Calculated properties

Crystal; Space group; System; Method; Remark; Result
Hf2Sn; I4/mmm; -; DFT-r2SCAN; -; density of states within about 0.4 eV of the Fermi energy 0.550 states/eV per atom
CrB-type vanadium monoboride; Cmcm; -; DFT-r2SCAN; -; density of states within about 0.4 eV of the Fermi energy 0.303 states/eV per atom
Mg2Y3Zn; P-3m1; -; MS1; -; density of states within about 0.4 eV of the Fermi energy 0.910 states/eV per atom
LaYCo2Bi4; P4mm; 1/1 superlattice; DFT-r2SCAN; -; "density of states within about 0.4 eV of the Fermi energy 0.534 states/eV per atom; degree of spin polarisation around E_F -25.53 %; maximum atom-resolved spin moment 1.351 μB"
In3AsSb2; F222; -; WC; -; density of states within about 0.4 eV of the Fermi energy 0.416 states/eV per atom
Cr3Sn; Pm-3n; -; DFT-r2SCAN; -; density of states within about 0.4 eV of the Fermi energy 0.906 states/eV per atom
BaSr3In4As2P2; I4mm; 1 + 1 superlattice; PBEsol+D3(BJ); -; density of states within about 0.4 eV of the Fermi energy 0.315 states/eV per atom
Hf4MnFeIr2; P4/mmm; 1/1 superlattice; DFT-PBEsol; -; "density of states within about 0.4 eV of the Fermi energy 0.511 states/eV per atom; degree of spin polarisation around E_F 21.89 %; maximum atom-resolved spin moment 1.156 μB; magnetocrystalline anisotropy energy E_MCA (positive favors an easy axis) 0.006 meV per atom; MAE per unit volume (positive for easy-axis anisotropy) 0.057 MJ/m³; orbital contribution to the magnetic moment of the most magnetic element 0.015 μB"
NbSeS; R3m; 1/1 superlattice; HSE12; -; density of states within about 0.4 eV of the Fermi energy 0.582 states/eV per atom
Cu3Au-type Ni3Sn; -; -; DFT-r2SCAN; -; density of states within about 0.4 eV of the Fermi energy 0.780 states/eV per atom
TiCuAu; P6/mmm; 2/2 superlattice; LAK; -; density of states within about 0.4 eV of the Fermi energy 0.678 states/eV per atom
Ga2Al2N3P; R3m; -; DFT-r2SCAN; -; density of states within about 0.4 eV of the Fermi energy 0.078 states/eV per atom
VRu2Zn; Fm-3m; -; DFT-r2SCAN; -; density of states within about 0.4 eV of the Fermi energy 0.778 states/eV per atom
AgAu6In; P-6m2; -; TM; doubtful: the k-mesh, or the interpolation on it, may be too coarse; density of states within about 0.4 eV of the Fermi energy 0.270 states/eV per atom
NbMoSe4; R3m; 2 + 2 superlattice; GFN1-xTB (tight binding); -; density of states within about 0.4 eV of the Fermi energy 0.514 states/eV per atom
Ta2NbMo3; R-3m; -; WC; -; density of states within about 0.4 eV of the Fermi energy 0.810 states/eV per atom
HfInN2; P4/mmm; 3/3 superlattice; DFT-PBEsol; -; density of states within about 0.4 eV of the Fermi energy 0.188 states/eV per atom
YPtSi2; Cmcm; -; vdW-DF-cx; -; density of states within about 0.4 eV of the Fermi energy 0.328 states/eV per atom
palladium silicide (Pd2Si); Fm-3m; -; SCAN; -; density of states within about 0.4 eV of the Fermi energy 0.468 states/eV per atom
MoWB; P4/mbm; 1/1 superlattice; DFT (LDA); -; density of states within about 0.4 eV of the Fermi energy 0.597 states/eV per atom
A15 trimolybdenum silicide; Pm-3n; -; DFT-r2SCAN; -; density of states within about 0.4 eV of the Fermi energy 0.462 states/eV per atom
PdSn4; Ccce; -; mBEEF; -; density of states within about 0.4 eV of the Fermi energy 0.381 states/eV per atom
MnVFeSi; F-43m; 1/1 superlattice; HSE03; "not the ground state; doubtful"; "density of states within about 0.4 eV of the Fermi energy 0.526 states/eV per atom; degree of spin polarisation around E_F -38.68 %; maximum atom-resolved spin moment 3.573 μB"
RuNi; P4/nmm; -; mBEEF; -; density of states within about 0.4 eV of the Fermi energy 1.282 states/eV per atom